DFT-r2SCAN gives Al solute at the Σ7(321)[$\bar{1}$11] STGB of fcc Cu (solute on the Cu site 3.0 Å away from the interface plane, boundary area of 0.96 nm² per solute atom) (remark: this method missed its lab check) a solute segregation energy, referenced to a substitutional site in bulk Cu (negative values favour segregation) of 0.00 eV.